Compound; Space group; Functional; net magnetization [μ_B/atom]
HfZrSb; I4/mmm; r2SCAN meta-GGA; 0.00